AgGaO2 (space group Pna21), P substituting for O (3-fold site), 1 in 16 by PBEsol => net spin moment of the cell 0.907 μB, largest spin moment on one atom 0.164 μB
Ca2SbAt (space group R-3m), V_At^0 defect, 28-atom cell by r2SCAN => net spin moment of the cell 1.001 μB, largest spin moment on one atom 0.014 μB
CsLuTe2 (space group P63/mmc), Zr_Lu defect, 1 in 8 by TASK => net spin moment of the cell 1 μB, largest spin moment on one atom 0.683 μB
Bi2Si3O9 (space group P63/m), Re_Si defect, 1 in 6 by r2SCAN => net spin moment of the cell 1 μB
AlN, Au_Al defect, 1 in 36 by r2SCAN => net spin moment of the cell 2 μB, largest spin moment on one atom 0.496 μB
SrTeO4 (space group I41/a), V_Te^0 defect, 24-atom cell by r2SCAN => net spin moment of the cell 6 μB
ZnReF6 (space group R-3), O_F defect, 4.17% O by TM => net spin moment of the cell 9 μB, largest spin moment on one atom 2.479 μB
CrAuF6 (space group R-3), F_i^0 defect, 32-atom cell by AK13 (remark: doubtful: the moment doesn't fit the electron count, so bands are partly filled on this k-mesh) => net spin moment of the cell 7.237 μB, largest spin moment on one atom 2.724 μB
TiGe3O8 (space group Pmmm), Sb_Ti defect, 1 in 4 by r2SCAN => net spin moment of the cell 1 μB, largest spin moment on one atom 0.357 μB
CdZnS2 (space group P-4m2), V_Cd^0 defect, 32-atom cell by PBEsol (remark: doubtful) => net spin moment of the cell 0.354 μB, largest spin moment on one atom 0.033 μB
SrCuSeF (space group P4/nmm), Na_Sr defect, 25% Na by WC (remark: doubtful) => net spin moment of the cell 0.000 μB, largest spin moment on one atom 0.000 μB
RbAsO2 (space group Pbcm), Li_i^0 defect, 32-atom cell by AM05 => net spin moment of the cell 1 μB, largest spin moment on one atom 0.218 μB
GeS2 (space group Fdd2), Fe_Ge defect (site 1 of 2), 1 in 12 by r2SCAN (remark: doubtful: it relaxed to a cell whose proportions differ from the given one's by over 8%) => net spin moment of the cell 4 μB, largest spin moment on one atom 3.230 μB
CaAl2O4 (space group P21/m), Nb_Ca defect, 1 in 4 by PBEsol => net spin moment of the cell 1 μB, largest spin moment on one atom 0.585 μB
Sr2FeAlO6 (space group P4/mmm), V_Al^0 defect, 40-atom cell by PBEsol (remark: doubtful) => net spin moment of the cell 10.39 μB
MgHgS2 (space group I-42d), V_Hg^0 defect, 40-atom cell by PBEsol+D3(BJ) (remark: doubtful: the moment doesn't fit the electron count, so bands are partly filled on this k-mesh) => net spin moment of the cell 1.852 μB, largest spin moment on one atom 0.164 μB
In3Ga5Sb8 (space group P3m1), V_In^0 defect (site 3 of 3), 48-atom cell by HISS (remark: doubtful) => net spin moment of the cell 1 μB, largest spin moment on one atom 0.088 μB
Ag2VAsO6 (space group P-1), Ti substituting for V, 1 in 4 by r2SCAN => net spin moment of the cell 1 μB, largest spin moment on one atom 0.175 μB
BaHfS3 (space group Cmmm), substitutional vanadium impurity at the hafnium site, 1 in 6 by r2SCAN => net spin moment of the cell 1 μB, largest spin moment on one atom 1.077 μB
Ba2P7Br (space group P21/m), V_P^0 defect (site 3 of 5), 40-atom cell by vdW-DF2 => net spin moment of the cell 1 μB, largest spin moment on one atom 0.197 μB
H3Sn2PCO3Cl2 (space group P-1), Si_P defect, 1 in 4 by r2SCAN+rVV10 => net spin moment of the cell 1.002 μB, largest spin moment on one atom 0.346 μB
BaSrSe2O6 (space group R-3), H_i^0 defect, 30-atom cell by r2SCAN+rVV10 => net spin moment of the cell 1 μB
Ba3Zr2PbO9 (space group P-3m1), Ta_Zr defect, 1 in 6 by r2SCAN+rVV10 (remark: doubtful: the moment doesn't fit the electron count, so bands are partly filled on this k-mesh) => net spin moment of the cell 0.852 μB, largest spin moment on one atom 0.062 μB
CsNaHgS2 (space group Cmme), Li_Hg defect, 1 in 6 by r2SCAN+rVV10 => net spin moment of the cell 1 μB, largest spin moment on one atom 0.240 μB
FeCoGa2 (space group P4/mmm), V_Ga^0 defect, 32-atom cell by r2SCAN (remark: doubtful) => net spin moment of the cell 24.49 μB
InAsO4 (space group Cmcm), V_As^0 defect, 36-atom cell by r2SCAN+D3(BJ) => net spin moment of the cell 1 μB, largest spin moment on one atom 0.309 μB
CsGdS2 (space group P63/mmc), Cl_S defect, 1 in 16 by HSE06 (remark: doubtful) => net spin moment of the cell 56.5 μB, largest spin moment on one atom 6.894 μB
ScZnVO4 (space group Imma), Sc_V^0 defect, 28-atom cell by HSE06 => net spin moment of the cell 6 μB, largest spin moment on one atom 1.641 μB
1T-PtS2 (space group P-3m1), Sb substituting for S, 1 in 18 by HSE06+D3(BJ) (remark: doubtful) => net spin moment of the cell 0.000 μB, largest spin moment on one atom 0.000 μB
PdNiF6 (space group R-3), Pt_Ni defect, 1 in 4 by SCAN+rVV10 => net spin moment of the cell 4 μB, largest spin moment on one atom 1.753 μB
hexagonal YGaO3 (space group P63cm), Be_Ga defect, 1 in 6 by r2SCAN => net spin moment of the cell 1 μB, largest spin moment on one atom 0.600 μB
MnB2TiO6 (space group R-3), Al_B defect, 7.14% Al by r2SCAN+rVV10 => net spin moment of the cell 35 μB, largest spin moment on one atom 4.422 μB